[DFT (PBEsol)] Hf5Ge3 (P63/mcm), (10-12) surface: surface energy γ = 2.0 J m⁻²
[r2SCAN meta-GGA] copper magnesium iron oxide Cu3MgFe2O8 (R-3m, no. 166), (11-20)-oriented surface: surface energy γ = 1.3 J m⁻²
[r2SCAN meta-GGA] LaZrTa3O11 (C2), (001) surface (remark: perhaps lowered by a distortion): surface energy γ = 1.9 J m⁻²
[r2SCAN meta-GGA] orthorhombic erbium manganite, (121)-oriented surface: surface energy γ = 1.4 J m⁻²
[r2SCAN meta-GGA] Ti7Ni3 intermetallic (P4/mmm, no. 123), (105)-oriented surface, nonmagnetic calculation: surface energy γ = 2.0 J m⁻²
[r2SCAN meta-GGA] Ca2PtSi2 (C2/m), (20-1) surface: surface energy γ = 0.7 J m⁻²
[r2SCAN meta-GGA] Sc4SbS3 (P63/mmc, no. 194), (10-16)-oriented surface: surface energy γ = 0.9 J m⁻²
[r2SCAN meta-GGA] NbNi intermetallic (R-3m, no. 166), (01-12)-oriented surface: surface energy γ = 2.6 J m⁻²